Computed values

When the (100) surface of Cu9O2 [C2/m] (slab: large) is calculated with DFT-r2SCAN, the Ead of H using r²SCAN is -0.22 eV, the Ead of O using r²SCAN is 1.75 eV and the hydrogen adsorption energy minus oxygen adsorption energy with the r2SCAN meta-GGA functional is -1.97 eV. When Cu5Si [P-62m] is calculated with DFT-r2SCAN, the Ead of H using r²SCAN is -0.50 eV. We ran DFT-r2SCAN on a (110)-oriented surface of Ni2GaAl [Fm-3m] (slab: large) and found that its Ead of H using r²SCAN is -0.43 eV, its CH3 adsorption energy using the regularized-restored SCAN (r²SCAN) functional is 0.80 eV and its E_ads(H) − E_ads(CH3) (r²SCAN) is -1.23 eV. When the (110) surface of Nb5Se4 [I4/m] (slab: large) is calculated with DFT-r2SCAN, the Ead of H using r²SCAN is 0.16 eV. When a (0001)-oriented surface of Ni21Cd5In9Sb7 [P-6] is calculated with DFT-r2SCAN, the Ead of H using r²SCAN is -0.93 eV, the Ead of S using r²SCAN is -2.45 eV and the hydrogen adsorption energy minus sulfur adsorption energy with the r2SCAN meta-GGA functional is 1.52 eV. We ran DFT-r2SCAN on Ca3Cu4Zn4 [I-43m] and found that its Ead of H using r²SCAN is -0.74 eV, its CH3 adsorption energy using the regularized-restored SCAN (r²SCAN) functional is 0.11 eV and its E_ads(H) − E_ads(CH3) (r²SCAN) is -0.85 eV. We ran DFT-r2SCAN on the (001) surface of Ir9O [C2/m] (slab: large) and found that its Ead of H using r²SCAN is -0.45 eV, its CH3 adsorption energy using the regularized-restored SCAN (r²SCAN) functional is 0.74 eV and its E_ads(H) − E_ads(CH3) (r²SCAN) is -1.19 eV. We ran DFT-r2SCAN on the (001) surface of Sc4ZrN5 [I4/m] (slab: large) and found that its Ead of H using r²SCAN is 0.20 eV. We ran DFT-r2SCAN on a (110)-oriented surface of Ni4CuGa3 [Im-3m] (slab: large) and found that its Ead of H using r²SCAN is -0.63 eV, its CH3 adsorption energy using the regularized-restored SCAN (r²SCAN) functional is 0.61 eV and its E_ads(H) − E_ads(CH3) (r²SCAN) is -1.24 eV. When a (102)-oriented surface of Fe3Co [P4/mmm] is calculated with DFT-r2SCAN, the Ead of H using r²SCAN is -0.74 eV, the Ead of N using r²SCAN is -0.96 eV and the hydrogen adsorption energy minus nitrogen adsorption energy with the r2SCAN meta-GGA functional is 0.22 eV. When a (0001)-oriented surface of Ni3InSn4Sb [P-3m1] (slab: large) is calculated with DFT-r2SCAN, the Ead of H using r²SCAN is 0.21 eV, the CO adsorption energy using the regularized-restored SCAN (r²SCAN) functional is -0.82 eV and the E_ads(H) − E_ads(CO) (r²SCAN) is 1.03 eV. We ran DFT-r2SCAN on a (001)-oriented surface of Fe2NiRhAs8 [P-1] (slab: large) and found that its Ead of H using r²SCAN is -0.31 eV, its Ead of O using r²SCAN is 0.97 eV and its hydrogen adsorption energy minus oxygen adsorption energy with the r2SCAN meta-GGA functional is -1.27 eV. When a (001)-oriented surface of Pd5RhTe4 [P1] is calculated with DFT-r2SCAN, the Ead of H using r²SCAN is -0.13 eV. When a (001)-oriented surface of CuNi40IrTe32 [Pm] is calculated with DFT-r2SCAN, the Ead of H using r²SCAN is 0.27 eV, the Ead of S using r²SCAN is 0.62 eV and the hydrogen adsorption energy minus sulfur adsorption energy with the r2SCAN meta-GGA functional is -0.36 eV. We ran DFT-r2SCAN on the (110) surface of Cu4CoIn3Te8 [P-4] (slab: large) and found that its Ead of H using r²SCAN is 0.23 eV, its CO adsorption energy using the regularized-restored SCAN (r²SCAN) functional is -1.30 eV and its E_ads(H) − E_ads(CO) (r²SCAN) is 1.53 eV. We ran DFT-r2SCAN on a (111)-oriented surface of NiInSb [F-43m] (slab: large) and found that its Ead of H using r²SCAN is -0.01 eV, its CO adsorption energy using the regularized-restored SCAN (r²SCAN) functional is -0.99 eV and its E_ads(H) − E_ads(CO) (r²SCAN) is 0.98 eV. When a (001)-oriented surface of Ni6SnSb [Pmmn] (slab: large) is calculated with DFT-r2SCAN, the Ead of H using r²SCAN is -0.64 eV, the Ead of Cl using r²SCAN is -0.80 eV and the hydrogen adsorption energy minus chlorine adsorption energy with the r2SCAN meta-GGA functional is 0.16 eV. We ran DFT-r2SCAN on a (0001)-oriented surface of Mg3B4 [R-3m] (slab: large) and found that its Ead of H using r²SCAN is -0.19 eV, its CH3 adsorption energy using the regularized-restored SCAN (r²SCAN) functional is 0.68 eV and its E_ads(H) − E_ads(CH3) (r²SCAN) is -0.88 eV. We ran DFT-r2SCAN on a (10-10)-oriented surface of PdPt3Pb4 [P-3m1] (slab: large) and found that its Ead of H using r²SCAN is -0.36 eV, its Ead of S using r²SCAN is -0.41 eV and its hydrogen adsorption energy minus sulfur adsorption energy with the r2SCAN meta-GGA functional is 0.04 eV. We ran DFT-r2SCAN on a (111)-oriented surface of Mg3Pd20Si6 [Fm-3m] and found that its Ead of H using r²SCAN is -0.35 eV. We ran DFT-r2SCAN on the (001) surface of Hf5Re3Hg3 [P4/nmm] and found that its Ead of H using r²SCAN is 0.36 eV. When a (0001)-oriented surface of Mo8Pd4CN5 [P-6m2] (slab: large) is calculated with DFT-r2SCAN, the Ead of H using r²SCAN is -0.37 eV, the Ead of S using r²SCAN is -1.39 eV and the hydrogen adsorption energy minus sulfur adsorption energy with the r2SCAN meta-GGA functional is 1.01 eV. When a (221)-oriented surface of Pd5AuSn2 [Cmmm] is calculated with DFT-r2SCAN, the Ead of H using r²SCAN is -0.62 eV, the Ead of S using r²SCAN is -0.77 eV and the hydrogen adsorption energy minus sulfur adsorption energy with the r2SCAN meta-GGA functional is 0.15 eV. When a (111)-oriented surface of IrSn2 [Fm-3m] (slab: large) is calculated with DFT-r2SCAN, the Ead of H using r²SCAN is -0.36 eV, the CO adsorption energy using the regularized-restored SCAN (r²SCAN) functional is -1.54 eV and the E_ads(H) − E_ads(CO) (r²SCAN) is 1.18 eV. We ran DFT-r2SCAN on the (102) surface of Hf2GeSi3 [Amm2] (slab: large) and found that its Ead of H using r²SCAN is -0.50 eV. When the (010) surface of Ti2Si3S [Cmcm] (slab: large) is calculated with DFT-r2SCAN, the Ead of H using r²SCAN is 0.38 eV. We ran DFT-r2SCAN on the (0001) surface of Ti3Mo2N6 [R-3m] (slab: large) and found that its Ead of H using r²SCAN is -1.39 eV, its OH adsorption energy using the regularized-restored SCAN (r²SCAN) functional is -1.24 eV and its E_ads(H) − E_ads(OH) (r²SCAN) is -0.15 eV. We ran DFT-r2SCAN on the (110) surface of alpha-MoSi2 [I4/mmm] (slab: large) and found that its Ead of H using r²SCAN is -0.16 eV, its Ead of S using r²SCAN is -1.98 eV and its hydrogen adsorption energy minus sulfur adsorption energy with the r2SCAN meta-GGA functional is 1.82 eV. We ran DFT-r2SCAN on a (0001)-oriented surface of La2IrI2 [R-3m] and found that its Ead of H using r²SCAN is -0.42 eV, its CO adsorption energy using the regularized-restored SCAN (r²SCAN) functional is -0.03 eV and its E_ads(H) − E_ads(CO) (r²SCAN) is -0.40 eV. We ran DFT-r2SCAN on the (110) surface of Ta4BTe8 [Pbam] and found that its Ead of H using r²SCAN is -0.18 eV, its CH3 adsorption energy using the regularized-restored SCAN (r²SCAN) functional is 0.42 eV and its E_ads(H) − E_ads(CH3) (r²SCAN) is -0.60 eV. When the (001) surface of Sr4La12Ni16Sn29Sb3 [Cmm2] is calculated with DFT-r2SCAN, the Ead of H using r²SCAN is -0.22 eV, the CO adsorption energy using the regularized-restored SCAN (r²SCAN) functional is -0.43 eV and the E_ads(H) − E_ads(CO) (r²SCAN) is 0.21 eV. When a (112)-oriented surface of NbB [I4_1/amd] (slab: large) is calculated with DFT-r2SCAN, the Ead of H using r²SCAN is -0.58 eV, the Ead of N using r²SCAN is -2.24 eV and the hydrogen adsorption energy minus nitrogen adsorption energy with the r2SCAN meta-GGA functional is 1.66 eV.